{"formula": "ZnCd₂Hg₃S₃Te₃", "sg": "Cm", "case": "neutral argon interstitial, 36 atoms per supercell", "xc": "HSE06", "calculated widest gap in the density of states around EF [eV]": 0.791, "calculated occupied-unoccupied gap [eV]": 0.791}
{"formula": "8H-zinc sulphide", "sg": "P6₃mc", "case": "phosphorus on the sulfur site (site 3 of 4), 12.5% P-doped", "xc": "PBEsol", "calculated widest gap in the density of states around EF [eV]": 0.929, "calculated occupied-unoccupied gap [eV]": 0.000, "experimental value": "undoped ZnS (8H, P63mc): band gap 3.83 eV"}
{"formula": "Sn3N4", "sg": "P31c", "case": "neutral N vacancy (site 2 of 4), 28-atom cell", "xc": "PBEsol", "calculated widest gap in the density of states around EF [eV]": 0.925, "calculated occupied-unoccupied gap [eV]": 0.000, "experimental value": "undoped Sn3N4 (γ, spinel, Fd-3m): band gap 1.6 eV (direct, approximate)"}
{"formula": "Mo₃WS₅Se₃", "sg": "P3m1", "case": "neutral tungsten antisite on the molybdenum site (site 3 of 3), 36 atoms per supercell", "xc": "LDA", "calculated widest gap in the density of states around EF [eV]": 0.538, "calculated occupied-unoccupied gap [eV]": 0.538}